Simulation summary

At the DFT (r2SCAN) level, the (31-1) surface of Pd4Cu3 (space group C2/m) shows a surface energy σ of 1.52 J/m².
According to DFT (r2SCAN), Ba8La (001) (space group I4/mmm, No. 139) has a surface energy σ of 0.32 J/m².
At the DFT (r2SCAN) level, Be2Mo2Ta (221) (space group P4/mbm, No. 127) shows a surface energy σ of 3.47 J/m².
According to DFT (r2SCAN), Ir3Ti4W (111) (space group Im-3m, No. 229) has a surface energy σ of 2.70 J/m².
At the r²SCAN+rVV10 level, As3In4Te (114) (space group I-42m, No. 121) shows a surface energy σ of 0.48 J/m².
According to DFT (r2SCAN), ω-Al7Cu2Rh (103) has a surface energy σ of 1.43 J/m².
Measurements on InP (F-43m) find a surface energy of 0.86 J/m² ((110) face, fracture surface energy). According to r²SCAN+rVV10, indium(III) phosphide (210) has a surface energy σ of 1.06 J/m².
At the r²SCAN+rVV10 level, chalcopyrite-type LiN2P (001) (remark: may be polar) shows a surface energy σ of 2.83 J/m².